## ordinary-density a-SiO2 constructed with a bond-switching algorithm, one H2O molecule, single-cell bottleneck in a ring containing 7 silicon and 7 oxygen atoms, center-to-nearest-atom distance 2.33 Å in the pristine glass, closest approach 1.80 Å between H and O
transition-state theory on r²SCAN+rVV10 results
remark: not checked against measurements; the glass is a bond-switching model; uncertain by an order of magnitude or more; a real film may be far more permeable
log10 permeability coefficient (mol m⁻¹ s⁻¹ Pa⁻¹) for that cell at 200 °C, dilute gas: -19.0
log10 permeability coefficient (mol m⁻¹ s⁻¹ Pa⁻¹) for that cell at 400 °C, dilute gas: -17.8
log10 permeability coefficient (mol m⁻¹ s⁻¹ Pa⁻¹) for that cell at 900 °C, dilute gas: -16.5